Calculated properties

Compound & Case & Theory & Closest Mo···N contact, Mo of the molecule to N of an inhibitor [angstrom] & d_min(O_molecule–W_surface) [angstrom] & Vertical distance of the precursor's Mo above the undisturbed layer's highest heavy atom [angstrom] & q_Bader of the adsorbed molecule [e] \\
\hline
bare W(110) & MoO2Br2 adsorbed on a full inhibitor layer of aniline (bound by aniline → C6H6N* + ½ H2; 2.7 per nm²), 1.48 nm² cell & r2SCAN+rVV10 & 2.15 & 1.91 & -1.0 & -0.80 \\